Computed values

| crystal | space group | case | theory | remark | result |
|---|---|---|---|---|---|
| CaPbZrTiO6 | No. 25 | - | HSE03 | - | computed min. direct gap 4.391 eV |
| Heusler MgNi2In | - | - | PET-OMat-S (machine-learned potential) | without LO-TO splitting | highest Γ-point phonon frequency 275 cm⁻¹ |
| BaAg2ZrTe4 | No. 35 | +1% [100] uniaxial strain | HSE03 | - | computed VBM–CBM gap 1.76 eV |
| Rb4PtPdC4 | No. 164 | - | HSE06@PBE | - | computed VBM–CBM gap 2.27 eV |
| ZrSnTe4 | - | freestanding sheet | PBE | - | WF 5.15 eV |
| Nb3TiS8 | No. 12 | - | PBE | - | heat of formation -0.96 eV atom⁻¹ |
| HfZr2N3 | No. 63 | - | PET-OMat-S (machine-learned potential) | - | mean atomic volume 12.0 Å3/atom |
| Zn2Hg2S2TeSe | Pm | -1% biaxial strain in the (001) plane | PET-OMat-S (machine-learned potential) | - | mean atomic volume 26.4 Å3/atom |
| Hf2ZrC3 | No. 11 | - | r2SCAN | - | mean atomic volume 12.7 Å3/atom |
| Ba2AlTaO6 | No. 123 | - | PBEsol | - | heat of formation -3.11 eV atom⁻¹ |
| Zn2SSe | No. 160 | +0.75% [1-100] uniaxial strain | PET-OMAD-S+D3(BJ) (machine-learned potential) | - | E(ε) − E(0) 0.333 meV per atom; tension-positive uniaxial stress 0.676 GPa |
| ScCu2InO4 | No. 10 | (001) plane strained biaxially by +1% | PBE | - | longest In bond length in the first coordination shell 2.241 Å; strain component in the direction normal to (001) -0.605 % |